Simulation summary

DFT-r2SCAN gives Ca incorporated on the Ti sublattice in ramsdellite titanium(IV) oxide [Pnma] (25% Ca doping) a total magnetization of the cell of 2 Bohr magnetons and a maximum site-projected spin moment of 1.054 Bohr magnetons.
DFT-PBEsol gives a neutral Co vacancy in CoPtF6 [P-31c] (48-atom cell) a total magnetization of the cell of 17 Bohr magnetons and a maximum site-projected spin moment of 2.737 Bohr magnetons.
DFT (LDA) predicts that the neutral P vacancy (site 5 of 5) in AlIn₆P₅Sb₂ [R3m] (supercell of 42 atoms) (remark: doubtful) has a total magnetization of the cell of 0.423 Bohr magnetons and a maximum site-projected spin moment of 0.060 Bohr magnetons.
TASK gives Y incorporated on the Mg sublattice in normal spinel magnesium aluminium oxide (1 in every 8 substituted) (remark: doubtful) a total magnetization of the cell of 0.472 Bohr magnetons and a maximum site-projected spin moment of 0.081 Bohr magnetons.
DFT (LDA) gives Ni incorporated on the Ag sublattice in Ag₃NaS₂ [Fd3̄m] (1 in every 12 substituted) a total magnetization of the cell of 1 Bohr magnetons and a maximum site-projected spin moment of 0.682 Bohr magnetons.
DFT-PBEsol gives H incorporated on the O sublattice in uranium(IV) oxide (UO₂) [Fm3̄m] (1 in every 16 substituted) a total magnetization of the cell of 17 Bohr magnetons and a maximum site-projected spin moment of 1.688 Bohr magnetons.
DFT-PBEsol predicts that C incorporated on the N sublattice in CeLi₂N₂ [P3̄m1] (1 in every 12 substituted) has a total magnetization of the cell of 1 Bohr magnetons and a maximum site-projected spin moment of 0.246 Bohr magnetons.
DFT-r2SCAN gives Na incorporated on the Li sublattice (site 1 of 2) in IrLi₃O₄ [P1̄] (1 in every 18 substituted) a total magnetization of the cell of 0.000 Bohr magnetons and a maximum site-projected spin moment of 0.918 Bohr magnetons.
r²SCAN+D3(BJ) gives Sb incorporated on the Te sublattice in HgCdMg₂Te₄ [I4̄] (1 in every 16 substituted) (remark: doubtful) a total magnetization of the cell of 0.999 Bohr magnetons and a maximum site-projected spin moment of 0.270 Bohr magnetons.
DFT-r2SCAN gives the neutral Ba vacancy (site 2 of 2) in PbSrBa₂Se₄ [P2/m] (supercell of 32 atoms) (remark: doubtful: the moment doesn't fit the electron count, so bands are partly filled on this k-mesh) a total magnetization of the cell of 1.877 Bohr magnetons and a maximum site-projected spin moment of 0.127 Bohr magnetons.
DFT (LDA) gives vanadium incorporated on the Zn sublattice in zinc telluride (ZnTe) (12.5% V doping) a total magnetization of the cell of 3 Bohr magnetons and a maximum site-projected spin moment of 2.341 Bohr magnetons.
DFT (LDA) predicts that Mn incorporated on the Cd sublattice (site 2 of 6) in Cd₈S₇Se [Pmm2] (1 in every 16 substituted) has a total magnetization of the cell of 5 Bohr magnetons and a maximum site-projected spin moment of 4.616 Bohr magnetons.
DFT-HSE06 gives Ga incorporated on the Sn sublattice in thallium trichlorostannate (TlSnCl₃) [R3c] (1 in every 6 substituted) (remark: doubtful) a total magnetization of the cell of 0.500 Bohr magnetons and a maximum site-projected spin moment of 0.211 Bohr magnetons.
DFT-PBEsol gives Li incorporated on the Ge sublattice in cristobalite-type germanium oxide [P4₁2₁2] (1 in every 8 substituted) a total magnetization of the cell of 1 Bohr magnetons and a maximum site-projected spin moment of 0.364 Bohr magnetons.
rVV10 gives the neutral I vacancy (site 2 of 2) in NbCl₂I₂ [Immm] (supercell of 40 atoms) a total magnetization of the cell of 1 Bohr magnetons and a maximum site-projected spin moment of 0.131 Bohr magnetons.
HISS gives the neutral Fe vacancy in AuPd₂Fe [P4/mmm] (supercell of 32 atoms) a total magnetization of the cell of 29.43 Bohr magnetons and a maximum site-projected spin moment of 3.806 Bohr magnetons.
DFT-PBEsol gives As incorporated on the S sublattice (site 2 of 2) in a sheet of Mo₂S₂SeTe (12.5% As doping) (remark: doubtful: the moment doesn't fit the electron count, so bands are partly filled on this k-mesh) a total magnetization of the cell of 0.774 Bohr magnetons and a maximum site-projected spin moment of 0.079 Bohr magnetons.
DFT-r2SCAN predicts that the neutral Zr vacancy in a sheet of ZrHfS₂Te₂ (supercell of 36 atoms) (remark: doubtful: the moment doesn't fit the electron count, so bands are partly filled on this k-mesh) has a total magnetization of the cell of 2.496 Bohr magnetons and a maximum site-projected spin moment of 0.549 Bohr magnetons.
r²SCAN+rVV10 gives the neutral Ge vacancy in La₂GeS₅ [Pbam] (supercell of 32 atoms) (remark: doubtful) a total magnetization of the cell of 0.103 Bohr magnetons and a maximum site-projected spin moment of 0.027 Bohr magnetons.
MS1 predicts that a neutral In vacancy (site 1 of 4) in In2GaP2As [Cm] (36-atom cell) (remark: doubtful: the moment doesn't fit the electron count, so bands are partly filled on this k-mesh) has a total magnetization of the cell of 2.499 Bohr magnetons and a maximum site-projected spin moment of 0.318 Bohr magnetons.
DFT-PBEsol predicts that As incorporated on the Si sublattice in reidite (zirconium(IV) silicate) (1 in every 4 substituted) has a total magnetization of the cell of 1 Bohr magnetons and a maximum site-projected spin moment of 0.180 Bohr magnetons.
DFT-PBEsol predicts that Pt incorporated on the Co sublattice (site 6 of 7) in Co₇Rh₂Ir₅ [P3m1] (14.3% Pt doping) (remark: doubtful) has a total magnetization of the cell of 11.31 Bohr magnetons.
vdW-DF2 predicts that Li incorporated on the Pb sublattice in Ti₃PbO₇ [P2₁/m] (1 in every 4 substituted) (remark: doubtful: the moment doesn't fit the electron count, so bands are partly filled on this k-mesh) has a total magnetization of the cell of 0.533 Bohr magnetons and a maximum site-projected spin moment of 0.084 Bohr magnetons.
DFT-r2SCAN predicts that As incorporated on the Te sublattice in Ra₂TeF₂ [I4/mmm] (1 in every 5 substituted) has a total magnetization of the cell of 1 Bohr magnetons.
vdW-DF2 predicts that a neutral H interstitial in MgZn6Se7 [R3m] (42-atom cell) (remark: doubtful: the moment doesn't fit the electron count, so bands are partly filled on this k-mesh) has a total magnetization of the cell of 0.688 Bohr magnetons and a maximum site-projected spin moment of 0.086 Bohr magnetons.
DFT-r2SCAN predicts that Co incorporated on the Mg sublattice in anti-bixbyite trimagnesium dinitride (1 in every 24 substituted) has a total magnetization of the cell of 3 Bohr magnetons and a maximum site-projected spin moment of 2.356 Bohr magnetons.
DFT-r2SCAN gives Pt substituting for Fe in LiLa2FeO6 [R-3] (1 in 4) (remark: not the ground state) a total magnetization of the cell of 10 Bohr magnetons and a maximum site-projected spin moment of 2.454 Bohr magnetons.
DFT-r2SCAN predicts that C incorporated on the N sublattice (site 4 of 4) in InScY₆N₈ [P2/m] (6.25% C doping) (remark: doubtful: the moment doesn't fit the electron count, so bands are partly filled on this k-mesh) has a total magnetization of the cell of 0.863 Bohr magnetons and a maximum site-projected spin moment of 0.262 Bohr magnetons.
optPBE-vdW gives Hg incorporated on the Sb sublattice in alpha-caesium antimony chloride [P3̄m1] (1 in every 4 substituted) (remark: doubtful) a total magnetization of the cell of 0.333 Bohr magnetons and a maximum site-projected spin moment of 0.058 Bohr magnetons.
DFT (LDA) predicts that Mg incorporated on the In sublattice (site 3 of 4) in Sn₃In₄O₁₂ [P1] (1 in every 8 substituted) has a total magnetization of the cell of 1 Bohr magnetons and a maximum site-projected spin moment of 0.450 Bohr magnetons.
DFT-HSE06 gives the neutral Fe vacancy (8-fold site) in AlCoFe [P3m1] (supercell of 36 atoms) (remark: doubtful) a total magnetization of the cell of 46.03 Bohr magnetons.
DFT-PBEsol gives N incorporated on the O sublattice in cesium trifluoromethanolate (CsCOF₃) [P2₁/c] (1 in every 4 substituted) a total magnetization of the cell of 1 Bohr magnetons and a maximum site-projected spin moment of 0.423 Bohr magnetons.